PET-OMat-S (machine-learned potential) run on Nb3Ru (Fm-3m), titanium substituting for niobium (TiNb) (next to 8 Nb), substituted fraction x = 1/24 finished: energy of substitution = 0.0 eV
WC run on ZrTi2TaGe2 (P4mm) finished: density of states N(E) averaged over approximately E_F ± 0.4 eV = 0.710 states/eV per atom
r2SCAN+D3(BJ) run on AsSBr (P2_1/m), 2D sheet, 1L finished: calculated bandgap = 1.7 eV [measured: bulk AsSBr (phase not stated): band gap = 2.5 eV (thermal gap from conductivity, conductivity versus temperature)]
HSE06 hybrid DFT run on Zr7TaC4N4 (Pm), neutral oxygen interstitial defect (O_i), calculated in a cell of 32 atoms finished: density of states N(E) averaged over approximately E_F ± 0.4 eV = 0.203 states/eV per atom
DFT (PBEsol) run on Co6Ni3Cu (Amm2), (110) surface, 7.6 Å film finished: net spin moment = 1.2 Bohr magnetons per atom
optB88-vdW run on Pb3Sn2S4Se(100) surface (I4mm), 8.3-Å-thick slab (remark: doubtful: it includes the strain energy of another functional's geometry) finished: surface energy per unit area = 0.4 J m-2
DFT (PBEsol) run on KAgSiF6 (P312), neutral O interstitial, 27-atom cell finished: net spin magnetic moment per cell = 2 μB, maximum spin magnetic moment on a single atom = 0.942 μB
DFT-LDA run on TiHf4NbC6 (P3m1), Zr substituting for Hf (site 1 of 4), 1 in 16 (remark: doubtful: it includes the strain energy of another functional's geometry) finished: energy of substitution = 0.3 eV
DFT-LDA run on rocksaline MgWN2 finished: calculated bandgap = 1.0 eV
PET-OMat-S+D3(BJ) (machine-learned potential) run on Cs2AgAuCl2Br4 (I4/mmm) finished: lowest zone-centre optic mode frequency (negative when imaginary) = 15.73 1/cm
r2SCAN meta-GGA run on Y4SiAs2Se (I-4m2) finished: a-axis length = 5.819 Å, c = 11.64 Å
DFT (PBEsol) run on Li4BaAs2(10-11) surface (R-3m), 11.4-Å-thick slab finished: CBM depth below vacuum = 2.1 eV
optB88-vdW run on lutetium trifluoride (LuF3) (Pm-3m), sulfur substituting for fluorine (SF), substituted fraction x = 1/24 finished: net spin magnetic moment per cell = 1 μB, maximum spin magnetic moment on a single atom = 0.875 μB
r2SCAN meta-GGA run on Nb3B2 (P4/mbm), Mo substituting for Nb (6-fold site), 1 in 18 finished: energy of substitution = 0.4 eV
DFT (PBEsol) run on orthorhombic perovskite ytterbium orthochromite, nitrogen substituting for oxygen (NO) (5-fold site), substituted fraction x = 1/24 (remark: 4f levels left out; 4f moments left out) finished: net spin magnetic moment per cell = 23 μB, maximum spin magnetic moment on a single atom = 2.727 μB
HSE06 hybrid DFT run on Fe4Ir, film with its surfaces parallel to the (110) planes, t_film ≈ 9 Å, surface ∥ parent {310}_cubic, outermost Fe → Mn finished: density of states N(E) averaged over approximately E_F ± 0.2 eV = 0.359 states/eV per atom, spin polarisation in the vicinity of the Fermi level = -37.60 %, maximum spin magnetic moment on a single atom = 4.187 μB